First-principles data

Formula & Space group & Method & Remark & Top optical phonon [cm-1] \\
\hline
W$_4$AlSe$_8$ & F$\bar{4}$3m & PET-MAD-S 1.6 (machine-learned potential) & without LO-TO splitting & 344 \\